{"formula": "W–O scission by 2 HF(aq) in the WO2(OH)-OWO2OH cluster representing WO3", "case": "3 extra explicit H2O, [preassociated etchant] = 1 M, via initial coordination of the entering group to the metal", "xc": "PBE0-D3(BJ)/SMD//B3LYP-D4", "remark": "this method missed its lab check; the change with temperature is unreliable; rough, as its top isn't a saddle; the metal has fewer neighbors than in many solids, so may react far more easily than its film; the metal may hold too few waters; ωB97M-V's barriers on metals are below measured ones; forms with a further bridge, which can be much lower, were left out", "log10 of the Eyring rate per bond in s⁻¹ (80 °C, 1 mol/L of preassociated etchant)": 5.1}
{"formula": "attack of HF2⁻(aq) that breaks the Zr–O bond of Zr(OH)3-OSi(OH)3 (a cluster representing zirconium silicate)", "case": "3 additional explicit water molecules, 1 M etchant, pathway in which the metal first binds the incoming group", "xc": "ωB97M-V/C-PCM//B3LYP-D4", "remark": "this method missed its lab check; the change with temperature is unreliable; the metal has fewer neighbors than in many solids, so may react far more easily than its film; the metal may hold too few waters; ωB97M-V's barriers on metals are below measured ones; forms with a further bridge, which can be much lower, were left out", "log10 of the Eyring rate per bond in s⁻¹ (80 °C, 1 mol/L of etchant)": 3.3}
{"formula": "Ge–O bond cleavage in Ge(OH)3-OGe(OH)3 (a cluster model of GeO2) by OH⁻ in aqueous solution", "case": "3 extra explicit H2O, [etchant] = 1 M, associative pathway", "xc": "LC-ωPBE-D3(BJ)/SMD//B3LYP-D4", "remark": "this method missed its lab check; the change with temperature is unreliable", "log10 of the Eyring rate per bond in s⁻¹ (80 °C, 1 mol/L of etchant)": 6.4}
{"formula": "Ge–H bond breaking by F⁻ attack on GeH(SiH3)(OH)-H in water (cluster model for SiGe)", "case": "3 extra explicit H2O, [etchant] = 1 M, associative pathway", "xc": "LC-ωPBE-D3(BJ)/SMD//B3LYP-D4", "remark": "this method missed its lab check; the change with temperature is unreliable; rough, as its top isn't a saddle; ωB97M-V's barriers for Ge and SiGe are far above those from measured etch rates", "log10 of the Eyring rate per bond in s⁻¹ (80 °C, 1 mol/L of etchant)": -12.3}
{"formula": "aqueous-phase scission of the gallium–antimony bond in Ga(OH)2(H2O)-SbH2 (a molecular model for GaSb) by HBr", "case": "adduct-free direct pathway, 1 M etchant as a preformed complex, 3 added explicit waters", "xc": "ωB97M-V/C-PCM//B3LYP-D4", "remark": "this method missed its lab check; the change with temperature is unreliable; a lower path may exist; the metal has fewer neighbors than in many solids, so may react far more easily than its film; the metal may hold too few waters; ωB97M-V's barriers on metals are below measured ones", "log10 of the Eyring rate per bond in s⁻¹ (80 °C, 1 mol/L of preassociated etchant)": -2.6}
{"formula": "aqueous cleavage of the Si-O bond of Si(OH)-O at a bridgehead of the cage Si(OSiH2O)3SiH (a cluster model of SiO2) by HF", "case": "3 extra explicit H2O, [etchant] = 1 M, associative pathway", "xc": "PBE0-D3(BJ)/SMD//B3LYP-D4", "remark": "this method missed its lab check; the change with temperature is unreliable", "log10 of the Eyring rate per bond in s⁻¹ (80 °C, 1 mol/L of etchant)": 2.1}
{"formula": "aqueous cleavage of the Ti-N bond of Ti(NH2)3-NHTi(NH2)3 (a cluster model of a nitrogen-rich nitride of Ti) by HF with H3O⁺", "case": "3 extra explicit H2O, [preassociated etchant] = 1 M, via initial coordination of the entering group to the metal", "xc": "r²SCAN-D4/SMD//B3LYP-D4", "remark": "this method missed its lab check; the change with temperature is unreliable; the vibrations don't confirm a saddle; a lower path may exist; the metal has fewer neighbors than in many solids, so may react far more easily than its film; the metal may hold too few waters; ωB97M-V's barriers on metals are below measured ones; forms with a further bridge, which can be much lower, were left out", "log10 of the Eyring rate per bond in s⁻¹ (80 °C, 1 mol/L of preassociated etchant)": -4.6}
{"formula": "the aqueous cleavage of the Si-N bond of Si(NH2)2-NH in the ring Si(NH2)2NH(SiH2NH) (a cluster model of silicon nitride) by HF with H3O⁺", "case": "3 further explicit waters, etchant at 1 mol/L, its parts already together, associative path", "xc": "PBE0-D3(BJ)/SMD//B3LYP-D4", "remark": "this method missed its lab check; the change with temperature is unreliable; ωB97M-V's Si-N barriers are far below those from measured etch rates", "log10 of the Eyring rate per bond in s⁻¹ (80 °C, 1 mol/L of preassociated etchant)": 10.3}
{"formula": "oxidation of the Ge–H bond in GeH3-H by HO2⁻ in water", "case": "microsolvated by 3 additional waters, 1 mol/L etchant, concerted oxidation", "xc": "DLPNO-CCSD(T)/CBS//B3LYP-D4 plus ωB97M-V/SMD solvation", "remark": "this method missed its lab check; the change with temperature is unreliable; ωB97M-V's barriers for Ge and SiGe are far above those from measured etch rates", "log10 of the Eyring rate per bond in s⁻¹ (80 °C, 1 mol/L of etchant)": -5.5}
{"formula": "aqueous-phase scission of the zirconium–oxygen bond in ZrF3-OZr(OH)3 (a molecular model for ZrO2) by H3PO4", "case": "3 additional explicit water molecules, 1 M etchant, pathway in which the metal first binds the incoming group", "xc": "r²SCAN-D4/SMD//B3LYP-D4", "remark": "this method missed its lab check; the change with temperature is unreliable; the metal has fewer neighbors than in many solids, so may react far more easily than its film; the metal may hold too few waters; ωB97M-V's barriers on metals are below measured ones; forms with a further bridge, which can be much lower, were left out", "log10 of the Eyring rate per bond in s⁻¹ (80 °C, 1 mol/L of etchant)": 4.3, "log10 of the Eyring rate per bond in s⁻¹ (160 °C, 1 mol/L of etchant)": 6.0}
{"formula": "aqueous cleavage of the Si-O bond of SiF2-O in the ring SiF2O(SiH2O) (a cluster model of strained SiO2) by water", "case": "model with 3 extra explicit waters, reacting associatively in pure water", "xc": "DLPNO-CCSD(T)/CBS//B3LYP-D4 plus ωB97M-V/SMD solvation", "remark": "this method missed its lab check; the change with temperature is unreliable; rough, as its top isn't a saddle", "log10 of the Eyring rate per bond in s⁻¹ (80 °C, in pure water)": 7.7, "log10 of the Eyring rate per bond in s⁻¹ (160 °C, in pure water)": 7.5}
{"formula": "the aqueous cleavage of the Si-O bond of Si(CH2NH2)(OH)2-OSiH3 (a cluster model of a low-k film or a silane's monolayer) by acid hydrolysis with H3O⁺", "case": "3 further explicit waters, etchant at 1 mol/L, associative path", "xc": "ωB97M-V/C-PCM//B3LYP-D4", "remark": "this method missed its lab check; the change with temperature is unreliable", "log10 of the Eyring rate per bond in s⁻¹ (80 °C, 1 mol/L of etchant)": 1.1, "log10 of the Eyring rate per bond in s⁻¹ (160 °C, 1 mol/L of etchant)": 3.0}
{"formula": "aqueous cleavage of the Sn-O bond of Sn(OH)3-OIn(OH)2(H2O) (a cluster model of an oxide of In, Ga, Zn or Sn, such as IGZO or ITO) by H2O2 (keeping its O-O bond)", "case": "3 additional explicit water molecules, 1 M etchant, pathway in which the metal first binds the incoming group", "xc": "PBE0-D3(BJ)/SMD//B3LYP-D4", "remark": "this method missed its lab check; the change with temperature is unreliable; the metal has fewer neighbors than in many solids, so may react far more easily than its film; the metal may hold too few waters; ωB97M-V's barriers on metals are below measured ones; forms with a further bridge, which can be much lower, were left out", "log10 of the Eyring rate per bond in s⁻¹ (80 °C, 1 mol/L of etchant)": 6.8}
{"formula": "the aqueous cleavage of the Si-H bond of Si(GeH3)2(OH)-H (a cluster model of SiGe) by water", "case": "3 further explicit waters, in pure water, associative path", "xc": "ωB97M-V/C-PCM//B3LYP-D4", "remark": "this method missed its lab check; the change with temperature is unreliable", "log10 of the Eyring rate per bond in s⁻¹ (80 °C, in pure water)": -4.6, "log10 of the Eyring rate per bond in s⁻¹ (160 °C, in pure water)": -2.9}
{"formula": "the aqueous cleavage of the Si-N bond of Si(NH2)3-NHSiH3 (a cluster model of silicon nitride) by H3PO4 with H3O⁺", "case": "3 further explicit waters, etchant at 1 mol/L, its parts already together, associative path", "xc": "LC-ωPBE-D3(BJ)/SMD//B3LYP-D4", "remark": "this method missed its lab check; the change with temperature is unreliable; probably overstates the barrier, as another protonated group would leave first; ωB97M-V's Si-N barriers are far below those from measured etch rates", "log10 of the Eyring rate per bond in s⁻¹ (80 °C, 1 mol/L of preassociated etchant)": 5.4, "log10 of the Eyring rate per bond in s⁻¹ (160 °C, 1 mol/L of preassociated etchant)": 6.9}
{"formula": "cleavage of the Ge-H bond in GeH3-H by aqueous F⁻", "case": "reactants plus 3 explicit H2O, etchant conc. 1 M, direct non-adduct route", "xc": "r²SCAN-D4/SMD//B3LYP-D4", "remark": "this method missed its lab check; the change with temperature is unreliable; ωB97M-V's barriers for Ge and SiGe are far above those from measured etch rates", "log10 of the Eyring rate per bond in s⁻¹ (80 °C, 1 mol/L of etchant)": -10.8}